Nb3Ge (Cmcm) by PBEsol+DMFT => maximum dynamically screened moment of a d shell in the paramagnetic state 0.104 μ_B, maximum instantaneous local moment of a d shell 1.734 μ_B, m*/m$_{band}$ 1.111
gamma′-tetracobalt nitride by PBEsol+DMFT => maximum dynamically screened moment of a d shell in the paramagnetic state 1.687 μ_B, maximum instantaneous local moment of a d shell 1.899 μ_B
CrZnSnSe$_{4}$ (Imma, orthorhombic), Ge substitutional on Sn, sublattice concentration 1/4 by PBEsol+DMFT => maximum dynamically screened moment of a d shell in the paramagnetic state 3.474 μ_B, maximum instantaneous local moment of a d shell 3.668 μ_B
CuRhSe$_{4}$ (P2/m, monoclinic), Fe substitutional on Cu, sublattice concentration 1/4 by PBEsol+DMFT => maximum dynamically screened moment of a d shell in the paramagnetic state 2.810 μ_B, maximum instantaneous local moment of a d shell 2.962 μ_B
RuB2 (Pmmn), Ga substituting for B, 25% Ga by PBEsol+DMFT => maximum dynamically screened moment of a d shell in the paramagnetic state 0.045 μ_B, maximum instantaneous local moment of a d shell 1.503 μ_B
V$_{3}$CaSb$_{4}$ (Fmmm, orthorhombic), W substitutional on vanadium (site 1 of 2), sublattice concentration 1/12 by PBEsol+DMFT => maximum dynamically screened moment of a d shell in the paramagnetic state 0.620 μ_B, maximum instantaneous local moment of a d shell 2.020 μ_B
MnTiTe$_{4}$ (P$\bar{3}$m1, trigonal) by PBEsol+DMFT => maximum dynamically screened moment of a d shell in the paramagnetic state 3.095 μ_B, maximum instantaneous local moment of a d shell 3.329 μ_B
YCr4Cu3O12 (Im-3), Mn substituting for Cr, 1 in 8 by PBEsol+DMFT => maximum dynamically screened moment of a d shell in the paramagnetic state 2.837 μ_B, maximum instantaneous local moment of a d shell 3.045 μ_B
γ-titanium monoaluminide, La substitutional on Ti, sublattice concentration 1/16 by PBEsol+DMFT => maximum dynamically screened moment of a d shell in the paramagnetic state 0.335 μ_B, maximum instantaneous local moment of a d shell 1.671 μ_B
Mn3IrSi (P213), (001) surface, 12.5 Å film by PBEsol+DMFT => maximum dynamically screened moment of a d shell in the paramagnetic state 3.725 μ_B, maximum instantaneous local moment of a d shell 3.843 μ_B
CuPbF6 (P-1), Ga substituting for Cu, 1 in 4 by PBEsol+DMFT => maximum dynamically screened moment of a d shell in the paramagnetic state 0.958 μ_B, maximum instantaneous local moment of a d shell 0.995 μ_B
V$_{4}$SiSe$_{8}$ (F$\bar{4}$3m, cubic) by PBEsol+DMFT => maximum dynamically screened moment of a d shell in the paramagnetic state 0.865 μ_B, maximum instantaneous local moment of a d shell 2.005 μ_B, m*/m$_{band}$ 2.138
C15 Co$_{2}$Ti (Fd$\bar{3}$m, cubic) by PBEsol+DMFT => maximum dynamically screened moment of a d shell in the paramagnetic state 0.220 μ_B, maximum instantaneous local moment of a d shell 1.633 μ_B
HfMn2P2 (I4/mmm), (100) surface, 3.8 Å film by PBEsol+DMFT => maximum dynamically screened moment of a d shell in the paramagnetic state 3.299 μ_B, maximum instantaneous local moment of a d shell 3.506 μ_B
(001) FeMnB$_{3}$ surface (Cmcm, orthorhombic), t$_{film}$ = 7.4 Å by PBEsol+DMFT => maximum dynamically screened moment of a d shell in the paramagnetic state 2.569 μ_B, maximum instantaneous local moment of a d shell 2.962 μ_B
(10$\bar{1}$0) VCo surface (P6$_{3}$/mmc, hexagonal), t$_{film}$ = 4.1 Å by PBEsol+DMFT => maximum dynamically screened moment of a d shell in the paramagnetic state 0.530 μ_B, maximum instantaneous local moment of a d shell 1.996 μ_B, m*/m$_{band}$ 1.537